Nb2Zn3Ga3 (Fmmm, No. 69), spin-orbit: if heavy by r²SCAN -> r2SCAN square-wire resistivity ρ (w = 8 nm, T = 300 K, any SOC correction included) 28.5 micro-ohm cm
ScTi4C4O (I4/m), spin-orbit: if heavy by r²SCAN -> r2SCAN square-wire resistivity ρ (w = 8 nm, T = 300 K, any SOC correction included) 19.9 micro-ohm cm
ScCoB2 (Pnma, No. 62), spin-orbit: if heavy by r²SCAN -> r2SCAN square-wire resistivity ρ (w = 8 nm, T = 300 K, any SOC correction included) 67.3 micro-ohm cm
Sc3Ti4Ge2N10 (R-3m, No. 166) by r²SCAN -> r2SCAN square-wire resistivity ρ (w = 8 nm, T = 300 K, any SOC correction included) 36.7 micro-ohm cm, τ_Drude (300 K, r2SCAN, SOC-corrected where applicable) 9.3 fs, electrical resistivity due to phonon scattering at 77 K in the Ziman approximation, using r2SCAN with any correction for spin-orbit interaction 2.32 micro-ohm cm, Drude plasma energy at the r2SCAN level, with any correction for the spin-orbit interaction 3.58 eV, relative temperature coefficient of the electron-phonon resistivity, d(ln ρ)/dT, at room temperature 0.481 % per K, resistivity anisotropy ρ_max/ρ_min (r2SCAN, with any spin-orbit correction) 437.82
ScTi2B6 (P6/mmm, No. 191), spin-orbit: if heavy by r²SCAN -> r2SCAN square-wire resistivity ρ (w = 8 nm, T = 300 K, any SOC correction included) 20.6 micro-ohm cm
Nb3Mo2Ru2Ga2 (I4/mmm), spin-orbit: if heavy by r²SCAN -> r2SCAN square-wire resistivity ρ (w = 8 nm, T = 300 K, any SOC correction included) 35.3 micro-ohm cm
YBeSi (I41md, No. 109), spin-orbit: if heavy by r²SCAN -> r2SCAN square-wire resistivity ρ (w = 8 nm, T = 300 K, any SOC correction included) 34.2 micro-ohm cm
CaY2Se3 (P-3m1) by r²SCAN -> r2SCAN square-wire resistivity ρ (w = 8 nm, T = 300 K, any SOC correction included) 72.9 micro-ohm cm, τ_Drude (300 K, r2SCAN, SOC-corrected where applicable) 7.1 fs, phonon-limited electrical resistivity at 77 K from the Ziman formula 13.90 micro-ohm cm, Drude plasma energy at the r2SCAN level, with any correction for the spin-orbit interaction 3.10 eV, relative increase in electron-phonon resistivity with temperature at room temperature in r²SCAN (spin-orbit correction included, if any) 0.349 % per K, resistivity anisotropy ρ_max/ρ_min (r2SCAN, with any spin-orbit correction) 6.29